Simulation summary

Formula  Space group  Theory  Magnetic moment per atom [Bohr magnetons per atom]
LiAu2TaO4  C2/c  HSE  0.00